Simulation summary

compound, space group, method, result
ordered Cd0.2Mg0.8O, I-4m2, PBEsol, static relative permittivity 7.0
Ag2GaBSSe3, P1, TASK, calculated lowest direct band-gap energy E_dir 2.282 eV
GaPS2Se2, C2, HSE06, calculated lowest direct band-gap energy E_dir 3.009 eV
BaGaAlTe4, P4/nbm, PET-OMat-S+D3(BJ) (machine-learned potential), Voigt–Reuss–Hill shear modulus 14.74 GPa; E_VRH 36.74 GPa; elastic tensor component C11 37.90 GPa; elastic tensor component C12 15.35 GPa; elastic tensor component C13 14.43 GPa; elastic tensor component C33 55.83 GPa